| Compound | Space group | Case | Functional | Remark | Result |
|---|---|---|---|---|---|
| In2PAs | P-4m2 | at 2 GPa | DFT (PBEsol) | - | min. optical phonon freq. at Γ (imag. as negative) 59.61 cm⁻¹ |
| La2PbSnS6 | P2_1/c, no. 14 | - | PET-OMat-S (machine-learned potential) | - | min. optical phonon freq. at Γ (imag. as negative) -41.25 cm⁻¹ |
| WC-type VC | - | - | PET-OMat-S (machine-learned potential) | - | min. optical phonon freq. at Γ (imag. as negative) 508.7 cm⁻¹ |
| HgZn3S4 | P-4m2, no. 115 | (001) biaxial strain, ε = +2.4% | DFT (PBEsol) | - | min. optical phonon freq. at Γ (imag. as negative) 35.98 cm⁻¹ |
| CuAl5 | P-3m1, no. 164 | under uniaxial strain of -4.5% in the [0001] direction, other dimensions fixed | MACE-MPA-0 (machine-learned potential) | - | min. optical phonon freq. at Γ (imag. as negative) 21.54 cm⁻¹ |
| ε-InSe | P-6m2, no. 187 | - | PBE+D3(BJ) | - | min. optical phonon freq. at Γ (imag. as negative) 14.88 cm⁻¹ |
| Cs2FBr | Fm-3m, no. 225 | - | WC | - | min. optical phonon freq. at Γ (imag. as negative) -65.45 cm⁻¹ |
| trigonal Te | P3_121, no. 152 | - | PBE+D3 | - | min. optical phonon freq. at Γ (imag. as negative) 80.46 cm⁻¹ |
| MgZnO2 | P3m1, no. 156 | (0001) biaxial strain, ε = +1% | optB88-vdW | - | min. optical phonon freq. at Γ (imag. as negative) 148.3 cm⁻¹ |
| InN | - | - | PET-OMat-S+D3(BJ) (machine-learned potential) | - | min. optical phonon freq. at Γ (imag. as negative) 90.72 cm⁻¹ |
| KSbS2 | R-3m, no. 166 | - | DFT (PBE) | - | min. optical phonon freq. at Γ (imag. as negative) 36.81 cm⁻¹; average high-frequency dielectric constant 8.331; directionally averaged long-wavelength refractive index 2.886 |
| Al2AsSb | P3m1, no. 156 | - | r2SCAN meta-GGA | - | min. optical phonon freq. at Γ (imag. as negative) 45.75 cm⁻¹ |
| Ni3S2 | R32 | +1.5% biaxial strain in the (0001) plane | DFT (PBE) | - | min. optical phonon freq. at Γ (imag. as negative) 170.0 cm⁻¹ |
| GaAs | - | +1.5% equibiaxial strain in (110), other strain components zero | DFT (PBE) | - | min. optical phonon freq. at Γ (imag. as negative) 240.4 cm⁻¹ |
| H2MnO2 | - | 2D sheet, in-plane strain: -1%, biaxial | DFT (PBEsol) | - | min. optical phonon freq. at Γ (imag. as negative) 181.9 cm⁻¹ |
| Cu3TaAs2I2 | Cmm2 | at 6 GPa | DFT (PBEsol) | - | min. optical phonon freq. at Γ (imag. as negative) 45.38 cm⁻¹ |
| NiWO4 | P2/c, no. 13 | under uniaxial strain of +3% in the [100] direction, other dimensions fixed | SevenNet-l3i5 (machine-learned potential) | not the ground state | min. optical phonon freq. at Γ (imag. as negative) 91.12 cm⁻¹ |
| CaMn2SbBi | P3m1, no. 156 | - | PET-OMat-S (machine-learned potential) | - | min. optical phonon freq. at Γ (imag. as negative) 42.44 cm⁻¹ |
| WSSe | - | 2D sheet | DFT (PBEsol) | - | min. optical phonon freq. at Γ (imag. as negative) 201.9 cm⁻¹ |
| hcp Cu | P6_3/mmc, no. 194 | (0001) biaxial strain, ε = +2% | PET-OMAD-S (machine-learned potential) | - | min. optical phonon freq. at Γ (imag. as negative) 105.5 cm⁻¹ |
| K4ZnAs2 | R-3m, no. 166 | - | DFT (PBEsol) | - | min. optical phonon freq. at Γ (imag. as negative) 36.87 cm⁻¹ |
| hcp Ru | P63/mmc | - | DFT (PBEsol) | - | min. optical phonon freq. at Γ (imag. as negative) 196.3 cm⁻¹ |
| RuCoSi4 | R-3m, no. 166 | - | MACE-MPA-0 (machine-learned potential) | - | min. optical phonon freq. at Γ (imag. as negative) 86.15 cm⁻¹ |
| Hg2SSe | P3m1, no. 156 | fixed Cd2SSe cell | PET-OMat-S (machine-learned potential) | - | min. optical phonon freq. at Γ (imag. as negative) 23.14 cm⁻¹ |